Calculated properties

We ran r2SCAN on the 99Ru Mössbauer spectrum of La12Ru6Bi (#204) and found that its Ru Mössbauer isomer shift with respect to ruthenium metal is 0.07 mm/s, its signed quadrupole coupling constant (QCC) of Ru is 0.47 mm/s, its electric field gradient (EFG) Vzz at ruthenium nuclei is 6.03 ×10²¹ V/m² and its (Vxx − Vyy)/Vzz at the Ru site is 0.98.
We ran r2SCAN on Hf4C2SbTe (#187) and found that its bulk modulus B0 is 153 GPa.
When Y3Co4B4N3 (#139) is calculated with r2SCAN, the shear modulus of elasticity is 115 GPa, the tensile modulus is 293 GPa, the Poisson's coefficient ν is 0.27, the calculated density is 6.47 g/cc, the B is 215 GPa and the elastic anisotropy (universal index) is 0.21.
When SrAgAu2Al2 (P-3m1) is calculated with r2SCAN, the real part ε1 of the complex permittivity for 633 nm light is -3.5 and the imaginary dielectric function ε2(633 nm) is 11.
We ran r²SCAN+U+rVV10 on ordered K0.5Na0.5CoCl3 (#15) and found that its energy above the hull (EAH) is 82 meV per atom and its calculated density is 2.38 g/cc.
When C19H14F3OP (#2) is calculated with r²SCAN+rVV10, the first-neighbor distance r(C–H) is 1.08 Å, the first-neighbor distance r(C–F) is 1.34 Å, the minimum C–C interatomic distance is 1.39 Å and the first-neighbor distance r(P–O) is 1.49 Å.
When Cr2(PO4)Br (#14) is calculated with r²SCAN+U, the energy above the hull (EAH) is 12 meV per atom and the calculated density is 3.99 g/cc.
We ran r²SCAN+rVV10 on Tl3Cd2I7 (#55) and found that its mean atoms-in-molecules (AIM) charge on Tl is 0.62 e, its mean atoms-in-molecules (AIM) charge on Cd is 0.84 e and its mean atoms-in-molecules (AIM) charge on I is -0.51 e.
When SrMoO3(SeO3) (#2) is calculated with HSE06, the computed band-gap energy is 3.61 eV.
When Li3Mg2ReO6 (C2/m) is calculated with r2SCAN, the atomic volume is 9.2 Å³/atom.
When YPd2Ge (Pnma) is calculated with r2SCAN, the density of electronic states at εF is 0.34 per eV per atom.
We ran r2SCAN on V2Pd8Cu (#12) and found that its first-neighbor distance r(V–Pd) is 2.64 Å and its first-neighbor distance r(Pd–Cu) is 2.66 Å.
When C6H4LiNO3 (C2/c) is calculated with HSE06, the computed band-gap energy is 3.86 eV.
We ran r²SCAN+U on Ca2CuWO6 (#14) and found that its 3d orbital population per Cu atom (occupied states) is 9.2, its VBM-referenced center of mass of the occupied Cu 3d partial DOS is -3.50 eV, its 5d orbital population per W atom (occupied states) is 3.0, its VBM-referenced center of mass of the occupied W 5d partial DOS is -4.54 eV, its 2p orbital population per O atom (occupied states) is 5.1 and its VBM-referenced center of mass of the occupied O 2p partial DOS is -2.58 eV.
We ran r2SCAN on Rh7Pt5 (#12) and found that its elastic modulus c11 is 411 GPa, its elastic modulus c12 is 215 GPa, its elastic modulus c13 is 209 GPa, its elastic modulus c22 is 409 GPa, its elastic modulus c23 is 217 GPa and its elastic modulus c33 is 410 GPa.
We ran r²SCAN+rVV10 on BaV2O2F8 (#2) and found that its elastic modulus c45 is -1.6 GPa, its elastic modulus c46 is -3.4 GPa and its elastic modulus c56 is -3.8 GPa.
We ran r²SCAN+rVV10 on SrInSnBi (Pmmm) and found that its unscreened free-electron (Drude) plasma energy is 6.42 eV, its minimum Drude plasma frequency over polarization directions is 5.22 eV, its lowest plasmon frequency is 11.67 eV, its −Re(ε)/Im(ε) at a wavelength of 633 nm is 0.97, its opaque-surface solar absorptance α_sol is 23 % and its light transmittance τv of a 10 nm layer is 21 %.
We ran r2SCAN on Ti2PdSn (#123) and found that its unscreened free-electron (Drude) plasma energy is 4.26 eV, its minimum Drude plasma frequency over polarization directions is 3.28 eV, its lowest plasmon frequency is 14.79 eV, its −Re(ε)/Im(ε) at a wavelength of 633 nm is 0.06, its opaque-surface solar absorptance α_sol is 45 % and its light transmittance τv of a 10 nm layer is 32 %.
We ran r2SCAN on NdScGe (#139) and found that its Nd 5d contribution to N(EF) in states per eV per Nd atom is 0.47, its Sc 3d contribution to N(EF) in states per eV per Sc atom is 0.79, its Ge 4s contribution to N(EF) in states per eV per Ge atom is 0.005 and its Ge 4p contribution to N(EF) in states per eV per Ge atom is 0.099.
We ran r²SCAN+rVV10 shifted to the HSE06 gap on CdI2-type ZrSe2 and found that its refractive index n (λ → ∞) is 3.22, its high-frequency dielectric constant is 10.3, its 589 nm refractive index is 4.59, its birefringence Δn at long wavelengths is 0.511, its refractive-index anisotropy at 589 nm is 0.832 and its lowest photon energy with direct absorption coefficient α_dir ≥ 1 μm⁻¹ is 1.86 eV.
We ran r2SCAN on NaCuZrSeS2 (Cmcm) and found that its E(VB) − E(VB−1) is 0.24 eV.
When Ca4TlPbN2 (#38) is calculated with r2SCAN, the atomic volume is 22.2 Å³/atom.
We ran r²SCAN+rVV10 on Tl3Tm3US8 (#166) and found that its first-neighbor distance r(Tm–S) is 2.70 Å, its first-neighbor distance r(U–S) is 2.71 Å and its first-neighbor distance r(Tl–S) is 3.22 Å.
We ran r2SCAN on Ba3ScPu2O9 (P-3m1) and found that its net magnetization is 0.00 Bohr magnetons per atom.